Computed values

Compound & Space group & Case & Theory & Remark & Result \\
\hline
Ti$_{5}$Te$_{4}$ & I4/m, no. 87 & substitutional cobalt on the titanium site (CoTi) (12-fold site), 6.67% Co & DFT (PBEsol) & - & lattice constant a 9.982 Å; lattice constant c 3.702 Å; mean distance from the doped site to its 12 nearest neighbours 2.848 Å; change in volume per atom -0.761 % \\
Hf$_{5}$Mo$_{5}$Ge$_{6}$ & P321, no. 150 & substitutional bismuth on the germanium site (BiGe) (next to 2 Ge, 5 Hf and 4 Mo), 1 in 12 & DFT (r2SCAN) & - & lattice constant a 7.784 Å; lattice constant c 5.324 Å; mean distance from the doped site to its 11 nearest neighbours 2.938 Å; change in volume per atom 2.169 % \\
MnRu$_{5}$Al$_{4}$ & P4/mmm, no. 123 & - & DFT (PBEsol) & - & lattice constant a 2.962 Å; lattice constant c 14.89 Å; density 8.490 g/cm³; mean distance to the nearest neighbour 2.554 Å; shortest distance between two atoms 2.539 Å \\
Ca$_{2}$Au$_{9}$Sn & C2/m, no. 12 & substitutional palladium on the gold site (PdAu) (6-fold site), 1 in 27 & DFT (r2SCAN) & - & lattice constant a 9.700 Å; lattice constant b 5.597 Å; lattice constant c 9.692 Å; mean distance from the doped site to its 6 nearest neighbours 2.716 Å; change in volume per atom -0.501 % \\
Mg$_{4}$Pd$_{2}$GaAl & P-6m2, no. 187 & substitutional platinum on the palladium site (PtPd) (next to 3 Al and 8 Mg), 1 in 8 & DFT (r2SCAN) & - & lattice constant a 4.383 Å; lattice constant c 8.623 Å; mean distance from the doped site to its 11 nearest neighbours 2.795 Å; change in volume per atom -0.243 % \\
orthorhombic beryllium silicon nitride & Pna2$_{1}$, no. 33 & substitutional bismuth on the beryllium site (BiBe), 1 in 8 & hybrid DFT (HSE06) & - & lattice constant a 5.074 Å; lattice constant b 5.901 Å; lattice constant c 4.803 Å; mean distance from the doped site to its 4 nearest neighbours 2.293 Å; change in volume per atom 8.557 % \\
Y$_{2}$FeIr$_{4}$P$_{3}$ & C222, no. 21 & substitutional gold on the iridium site (AuIr) (site 2 of 3), 1 in 12 & DFT (r2SCAN) & - & lattice constant a 5.713 Å; lattice constant b 5.735 Å; lattice constant c 9.927 Å; mean distance from the doped site to its 4 nearest neighbours 2.580 Å; change in volume per atom 1.310 % \\
TiCu$_{3}$S$_{4}$ & P-43m, no. 215 & - & DFT (PBEsol) & - & lattice constant a 5.369 Å \\
La$_{2}$PTe & R3m, no. 160 & - & DFT (r2SCAN) & - & lattice constant a 4.317 Å; lattice constant c 23.12 Å; density 5.826 g/cm³; mean distance to the nearest neighbour 3.063 Å; shortest distance between two atoms 2.965 Å \\
Ag2TeI6 & - & sheet & DFT (r2SCAN) & - & lattice constant a 7.475 Å; height between the outermost atoms 3.451 Å \\
La$_{5}$Ir$_{2}$ & C2/c, no. 15 & - & DFT (r2SCAN) & - & lattice constant a 17.05 Å; lattice constant b 6.843 Å; lattice constant c 7.378 Å; density 8.367 g/cm³; mean distance to the nearest neighbour 2.854 Å; β of the conventional cell 95.52 ° \\
Mn$_{23}$C$_{6}$ & Fm-3m, no. 225 & substitutional oxygen on the carbon site (OC), 1 in 6 & DFT (PBEsol) & doubtful & lattice constant a 10.27 Å; mean distance from the doped site to its 8 nearest neighbours 2.105 Å; change in volume per atom 0.907 % \\
GaAl$_{3}$Sb$_{4}$ & Amm2, no. 38 & substitutional selenium on the antimony site (SeSb) (next to 4 Al), 1 in 16 & DFT (r2SCAN) & - & lattice constant a 4.377 Å; lattice constant b 8.685 Å; lattice constant c 12.26 Å; mean distance from the doped site to its 4 nearest neighbours 2.606 Å; change in volume per atom -0.895 % \\
CsRb$_{2}$IrO$_{4}$ & I-4m2, no. 119 & substitutional sulfur on the oxygen site (SO), 1 in 16 & DFT (r2SCAN) & - & lattice constant a 6.716 Å; lattice constant c 7.815 Å; mean distance from the doped site to its nearest neighbour 2.281 Å; change in volume per atom 5.079 % \\
MnFe$_{2}$Al & I4/mmm, no. 139 & substitutional magnesium on the manganese site (MgMn), 1 in 8 & DFT (PBEsol) & - & lattice constant a 3.974 Å; lattice constant c 5.622 Å; mean distance from the doped site to its 8 nearest neighbours 2.504 Å; change in volume per atom 1.329 % \\
scheelite-type LuVO4 & I41/a & Ti substituting for Lu, 1 in 4 & DFT (r2SCAN) & - & lattice constant a 4.894 Å; lattice constant c 10.88 Å; mean distance from the doped site to its 8 nearest neighbours 2.155 Å; change in volume per atom -3.995 % \\